Calculated properties

Al3Co2Nb in P4/mmm by BLYP -> average DOS within approximately ±0.4 eV of the Fermi level 0.548 states/eV per atom
AlMn3Nb2 in P6_3/mmc, Hf_{Nb}, 1 in 12 by r2SCAN meta-GGA (remark: doubtful) -> average DOS within approximately ±0.4 eV of the Fermi level 0.868 states/eV per atom, spin polarization P close to the Fermi level 2.11 %, total spin moment ms of the cell 23.91 μB, highest spin moment of any atom 3.224 μB
Cu3Au-type InNi3 by WC -> average DOS within approximately ±0.4 eV of the Fermi level 1.159 states/eV per atom, spin polarization P close to the Fermi level -27.01 %, highest spin moment of any atom 0.251 μB
CoNiPdPt in I-4m2, neutral C_{i}, 32-atom cell by r2SCAN meta-GGA -> average DOS within approximately ±0.4 eV of the Fermi level 0.945 states/eV per atom, spin polarization P close to the Fermi level -59.37 %, highest spin moment of any atom 2.161 μB
CaNi2O6Ru in R3, Al_{Ru}, 1 in 4 by r2SCAN meta-GGA (remark: doubtful: the cells may differ in a second way, such as a distortion that only some of them made, so their differences needn't come from the stated change) -> average DOS within approximately ±0.4 eV of the Fermi level 0.160 states/eV per atom, spin polarization P close to the Fermi level -3.20 %
N5Ta3W2 in P-6m2, neutral V_{N} (site 3 of 3), 40-atom cell by HSE06 hybrid DFT -> average DOS within approximately ±0.4 eV of the Fermi level 0.314 states/eV per atom
V4MoCr3 in Pmmm, neutral V vacancy (next to 4 Cr and 4 Mo), 32-atom cell by TM -> average DOS within approximately ±0.4 eV of the Fermi level 1.050 states/eV per atom
V3N5 in Cmcm by DFT (PBEsol) -> average DOS within approximately ±0.4 eV of the Fermi level 0.126 states/eV per atom